- InGaAl₂O₆ (Pm): PBEsol+D3 (remark: doubtful: it includes the strain energy of another functional's geometry) heat of formation -2.19 eV/atom